{"formula": "trimethylsilylated α-cristobalite SiO2(101) (2.4 OSiMe3/nm², 2.4 OH/nm²)", "case": "N atom (in a molecule with no bond to the surface; bonded to 3 C; one of 2 alike) of intact adsorbed 1,3-dimethylimidazol-2-ylidene, coverage 0.61 per nm²", "xc": "HSE06 ΔSCF on r2SCAN+rVV10 geometries", "remark": "its lab check passed, but had no case like this; one of several forms of this termination", "binding energy Eb of the nitrogen 1s level with respect to the vacuum level of the surface without adsorbates (calibrated to one measured line) [eV]": 405.95}
{"formula": "fluorinated monoclinic HfO2(-111) with a surface F density of 18.3 × 10¹⁴ cm⁻²", "case": "N atom (bonded to N and C, and to Hf of the surface) of intact adsorbed benzotriazole, coverage 0.76 per nm²", "xc": "PBEsol ΔSCF on r2SCAN+rVV10 geometries", "remark": "its lab check passed, but had no case like this; the surface is metastable, as it has a lower form; a bond of the surface opens", "binding energy Eb of the nitrogen 1s level with respect to the vacuum level of the surface without adsorbates (calibrated to one measured line) [eV]": 407.18}
{"formula": "GaN(10-10), with one F on each top Ga and one H on each top N", "case": "surface N atom (bonded to 3 Ga; accepting an H bond from N; 1.6 Å below the adsorbate-free surface's top heavy atom) beside reacted Hf(NMe2)4 (turned into C8H25HfN4 (with H from the slab, on F)), coverage 1.01 per nm²", "xc": "r2SCAN ΔSCF on r2SCAN+rVV10 geometries", "remark": "its lab check passed, but had no case like this; other products may be lower", "binding energy Eb of the nitrogen 1s level with respect to the vacuum level of the surface without adsorbates (calibrated to one measured line) [eV]": 402.75, "N 1s core-level shift with respect to the substrate line [eV]": -0.96, "N 1s XPS shift due to initial-state effects, measured from the substrate's own peak [eV]": -1.13, "N 1s XPS shift due to final-state effects, measured from the substrate's own peak [eV]": 0.17}
{"formula": "distorted cubic TaN(100) without adsorbates", "case": "N atom (bonded to H, C and N, and to Ta of the surface) of intact adsorbed benzotriazole, coverage 0.65 per nm²", "xc": "RPBE ΔSCF on r2SCAN+rVV10 geometries", "remark": "its lab check passed, but had no case like this; the thin slab distorts; the surface is metastable, as it has a lower form; the slab is probably too thin, so it may be 0.4 eV off", "EB(N 1s) (EF = 0, calibrated to one experimental line) [eV]": 400.72, "N 1s core-level shift with respect to the substrate line [eV]": 2.27}
{"formula": "β-Si3N4(0001) slab terminated by 6.0 NH2 and 6.0 NH per square nanometer of surface", "case": "surface N atom (bonded to 2 H and Si, and to Ni of the adsorbate; 0.1 Å below the adsorbate-free surface's top heavy atom; one of 2 alike) beside the adsorbed product of the step N-H* + NiCp2 → N-Ni(C5H5)* + CpH, coverage 0.67 per nm²", "xc": "PBEsol ΔSCF on r2SCAN+rVV10 geometries", "remark": "its lab check passed, but had no case like this; the product may have lower forms", "binding energy Eb of the nitrogen 1s level with respect to the vacuum level of the surface without adsorbates (calibrated to one measured line) [eV]": 402.64, "N 1s core-level shift with respect to the substrate line [eV]": 2.09}
{"formula": "bare TiN(100)", "case": "N atom (in C4H13N2Si; bonded to 2 C and Si) of the adsorbed product of the step SiH(NMe2)3 → SiH(NMe2)2* + NMe2*, coverage 0.86 per nm²", "xc": "PBEsol ΔSCF on r2SCAN+rVV10 geometries", "remark": "its lab check passed, but had no case like this; the program warned about the relaxation's electronic state; the product may have lower forms; the hole is probably overscreened in this small cell", "EB(N 1s) (EF = 0, calibrated to one experimental line) [eV]": 399.07, "N 1s core-level shift with respect to the substrate line [eV]": 1.63}
{"formula": "clean AlN(10-10) surface", "case": "surface N atom (bonded to 4 Al; 0.1 Å below the adsorbate-free surface's top heavy atom) beside reacted TaCl5 (split into Cl4Ta (on Al and N) and Cl (on Al)), coverage 1.08 per nm²", "xc": "r2SCAN ΔSCF on r2SCAN+rVV10 geometries", "remark": "its lab check passed, but had no case like this; other products may be lower", "binding energy Eb of the nitrogen 1s level with respect to the vacuum level of the surface without adsorbates (calibrated to one measured line) [eV]": 400.98, "N 1s core-level shift with respect to the substrate line [eV]": -0.13, "N 1s XPS shift due to initial-state effects, measured from the substrate's own peak [eV]": -0.25, "N 1s XPS shift due to final-state effects, measured from the substrate's own peak [eV]": 0.12}